formula  space group  case  theory  remark  result
CdTe (space group F-43m) doped with 4.5×10²⁰ cm⁻³ N occupying 3.12% of the Te sublattice  -  ordered doping with neutral centers, lattice parameters constrained to undoped r2SCAN+rVV10 values, excluding spin-orbit coupling  r2SCAN meta-GGA  not checked against measurements  hole Fermi energy measured down from the top of the valence band 0.111 eV; EC − EF 1.102 eV
ferroelectric o-phase (Pca21) ZrO2 (001) layer between two grounded Mo (110) contacts  -  8 cation planes thick, bcc Mo strained to fit the film, abrupt single-domain model, polarization counted from cubic fluorite, with 1/2 O added and 1/2 H added for each outermost cation at its top interface, polarized away from the top interface  LDA on r2SCAN+rVV10 geometries  not checked against measurements; includes any change in the interface's reconstruction  hydroxylation energy of the stoichiometric interface relative to O2 and H2 at 0 K, uncorrected -4.93 eV per OH added
α-Al2O3  -  Ge-on-Al substitution, total magnetization (μB): 0 for q = +1, 1 for q = 0  HSE06 + one-dimensional multiphonon theory  one charge is never the lowest (negative U); from an extrapolated curve; near or past the s-wave limit, so it only shows fast capture; such values missed their lab check badly, and real capture can be far faster  direct MPE electron capture cross section at 300 K (initial charge +1) 1.2e-12 cm²; direct MPE electron capture cross section at 150 K (initial charge +1) 2.5e-12 cm²; direct MPE electron capture cross section at 450 K (initial charge +1) 7.7e-13 cm²; direct multiphonon rate coefficient for electron capture at T = 300 K into the defect with initial charge q = +1 2.3e-05 cm³/s; Ea of the electron capture cross section around 300 K, defect initially in charge state +1 -0.03 eV
decomposition of NiCl2* to NiCl* + Cl* on Al/Ni-terminated NiAl(110) preloaded with 7.5 Cl/nm²  -  cell cross-section 0.94 nm^2  optB88-vdW//rev-vdW-DF2  the same calculation in rev-vdW-DF2 missed its lab check on clean surfaces' barriers; an adsorbed state may be short-lived; the saddle has no imaginary mode on a rigid slab; the layer rearranges into a higher form than its reference, and a lower one may exist  ETS − EIS, with the adsorbed reactant as initial state 0.30 eV
the reaction Ir(acac)3(g) + 9 H2O(g) → Ir(s) + 15 CO(g) + 39/2 H2(g)  -  acac: acetylacetonate  optB88-vdW//rev-vdW-DF2  this method missed its lab check, putting depositions too far uphill  electronic reaction energy ΔEr 22.80 eV; free energy change of the reaction at 200 °C, 1 bar of each gas 2.11 eV; free energy change of the reaction at 300 °C, 1 bar of each gas -1.23 eV; free energy change of the reaction at 400 °C, 1 bar of each gas -4.61 eV
single niobium adatom on a bare ZrN(100) surface  -  -  rev-vdW-DF2  the same calculation in r2SCAN+rVV10 missed its lab check on metal adatoms; the program warned about an electronic state  ΔE_ads from the free atom (negative = exothermic) -4.340 eV
reaction Ru(hfac)2(CO)2* + O* → Ru(hfac)2(CO)* + CO2* on Ru(0001)  -  hfac: hexafluoroacetylacetonate  rev-vdW-DF2  this method puts whole depositions too far uphill  ΔE_rxn (species adsorbed separately) -0.24 eV
surface of dried amorphous SiO2, with exposed Si atoms under strain and 1.4 free OH per square nanometre  -  surface O atom (bonded to 2 Si, and to Zr of the adsorbate; 0.7 Å below the adsorbate-free surface's top heavy atom) beside intact adsorbed Zr(NMe2)4, adsorbed at a surface density of 0.69 × 10¹⁴ per cm²  r2SCAN on r2SCAN+rVV10 geometries  one small patch, and a learned potential made the glass; the surface is metastable, as it has a lower form  Bader charge on O in the ground state -1.51 e; final-state Bader charge of O, including the core-hole charge -0.91 e
OsSi  Pm-3m  free-standing 0.42 nm thick (111) film, 5 atomic layers, Si-terminated on both sides, T = 300 K, transport along [10-1], projected onto atomic spheres  r2SCAN meta-GGA  -  fraction of the ballistic conductance carried by layer 1 from the top (Si) 6.4 %; fraction of the ballistic conductance carried by layer 2 from the top (Os) 40.8 %; fraction of the ballistic conductance carried by layer 3 from the top (Si) 5.6 %
reaction Ti(C6H6)2* → Ti(cyclo[CCHCHCHCHCH])(C6H6)* + H* on Si-terminated C54-TiSi2(111) precovered with 13.2 H per nm²  -  cell cross-section 1.82 nm^2  optB88-vdW//rev-vdW-DF2  the same calculation in rev-vdW-DF2 missed its lab check on clean surfaces' barriers; the layer has a lower arrangement that the search missed; the surface itself rearranges; counts from the reactant's rearranged layer; the search may have missed a lower arrangement of the layer; may include a further rebuilding of the surface; it binds differently on the clean surface  ΔΔE_TS (covered − clean, each vs. gas phase) 0.54 eV
ScF3(100) (6-fold coordinated site)  -  ligand transfer F* + SiCl4 → Cl* + SiFCl3, which hands Cl to a top Sc atom (originally bonded to 6 F), 1.62 nm^2 surface supercell  ωB97M-V//r2SCAN+rVV10  not checked against measurements  most strongly bound state energy found, relative to the isolated reactants -1.36 eV; energy change from the most tightly bound state found to the separated products 0.82 eV
short-circuited RuAl(110)/Hf0.5Zr0.5O2(001)/RuAl(110) capacitor with a ferroelectric Pca2_1 film  -  8 cation planes thick, ordered alloy, CsCl-type RuAl strained to fit the film, abrupt single-domain model, polarization counted from cubic fluorite, with 1/2 O removed for each outermost cation at its top interface, polarized toward the top interface, at the interface that the polarization points away from  r2SCAN+rVV10  not checked against measurements  interfacial Zr–Al contact density (Zr in the film, Al in the electrode) 2.5 per nm²; smallest interatomic separation between film-side Zr and electrode-side Al 2.96 angstrom; mean interfacial bond length between film Zr and electrode Al 2.98 angstrom; interfacial Hf–Al contact density (Hf in the film, Al in the electrode) 5.0 per nm²; smallest interatomic separation between film-side Hf and electrode-side Al 3.08 angstrom; mean interfacial bond length between film Hf and electrode Al 3.23 angstrom
sixth transition state in the aqueous cleavage of the Si-H bond of SiH(NH2)2-H (a cluster model of hydrogen-rich nitride or polysilazane) by water  -  3 further explicit waters, in pure water, associative path; at this point: H transfer  ωB97M-V/SMD//B3LYP-D4  -  partial charge on the central Si from IAO population analysis 1.58 e; leaving-hydrogen IAO charge -0.41 e
acid–base equilibrium [Hf(C2H5NO2)(OH)2(H2O)3]²⁺ ⇌ H⁺ + [Hf(C2H4NO2)(OH)2(H2O)3]⁺ in aqueous medium  -  ligand, in any protonation state: glycinate  ωB97M-V/SMD//B3LYP-D4 with 12 explicit outer waters plus a DLPNO-CCSD(T) correction found without them  the same calculation in ωB97M-V/SMD missed its lab check; the method's mean absolute error on like measurements is 1.9 log units  ionisation constant pKa at 25 °C 4.6
regular near-interface Si-O bond for (100)-oriented orthorhombic Hf0.5Zr0.5O2 on amorphous SiO2  -  0.6 Å into the amorphous SiO2 from interface 1, total charge 0, reaction: Si-O + HCl → Si-Cl + H-O  r2SCAN + transition-state theory with a kT/h prefactor  one path at one site in one model; not checked against measurements  log10 of the forward rate constant (s⁻¹) from the ZPE-corrected barrier at 125 °C -26.0; log10 of the forward rate constant (s⁻¹) from the ZPE-corrected barrier at 400 °C -9.9; log10(k_rev/s⁻¹) with zero-point energy correction at 125 °C -12.5; log10(k_rev/s⁻¹) with zero-point energy correction at 400 °C -1.9
bare 4H-SiC(11-20)  -  surface C atom (bonded to 3 Si, and to C of the adsorbate; 0.1 Å above the adsorbate-free surface's top heavy atom) beside intact adsorbed acetylacetone (enol), coverage 0.93 per nm²  PBEsol ΔSCF on r2SCAN+rVV10 geometries  at best metastable, as a reacted form is lower  C 1s core-level binding energy (CLBE, from the surface's pre-adsorption vacuum level, aligned to one measured peak) 289.13 eV; carbon 1s core-electron binding energy shift (ΔCEBE) from the same level in the substrate 1.02 eV